DFT results

RbK2CrF6 in Fm-3m; r2SCAN+U; magnetic moment 0.30 μB per atom
K5NaS3 in I-4m2; HSEsol; magnetic moment 0.00 μB per atom
intermetallic Fe6PtAl in R-3m, no. 166; r2SCAN meta-GGA; magnetic moment 2.08 μB per atom
CuMn4S8 in R-3; r2SCAN meta-GGA; magnetic moment 0.69 μB per atom